Calculated properties

With r²SCAN, we obtain for trigonal zirconium titanium nitride (ZrTi$_{5}$N$_{6}$) (P-3m1) a density of states within about 0.4 eV of the Fermi level of 0.377 states/eV per atom. With PBE, we obtain for orthorhombic Ti$_{4}$Si$_{3}$Ge (Fmmm) a density of states within about 0.4 eV of the Fermi level of 0.640 states/eV per atom.